## sapphire (Al2O3), carbon substituting for oxygen neighboring an oxygen vacancy, charge -1, spin 1/2, about C1 symmetry, nucleus: Al with 5 O at 1.89 to 2.08 Å and 1 C at 1.91 Å, 5.68 Å from the atom with the most spin
PBEsol on HSE06 geometries results
²⁷Al quadrupolar coupling constant: -11.5 MHz
spin density integrated over the atom's Voronoi cell: 0.037 electrons